Calculated properties

| crystal | space group | system | theory | remark | energy per atom referenced to the R3-ordered phase with 71% unlike pairs [meV/atom] |
|---|---|---|---|---|---|
| AcBiCd2O6 | R3, #146 | R3 order with 40% unlike pairs | B1WC | doubtful: it includes the strain energy of another functional's geometry | 38.75 |